Computed values

| Formula | System | Theory | Remark | q(E_F = E_VBM), a-HfO2 [e] | Equilibrium defect charge in the n-type limit, E_F = E_C of amorphous HfO2 [e] |
|---|---|---|---|---|---|
| interstitial hydrogen near the interface between amorphous HfO2 and the underlying amorphous SiO2 | depth of 1.8 Å in amorphous HfO2 from interface 1, 1 O neighbor(s) in charge state +1, 2 Hf neighbor(s) in charge state -1 | HISS | one site in one model; shallow levels aren't counted; its depth differs with its charge | 1 | -1 |